DFT results

With r²SCAN+D3(BJ), we obtain for ZrS₂ (space group P6₃mc, #186) (-0.5% (0001) biaxial strain) a computed E_g^dir of 1.870 eV.
Calculations on C₄₆H₄₄N₆S₂ (space group P1̄, #2) with r²SCAN+D3(BJ) yield an E_form of -0.02 eV/atom.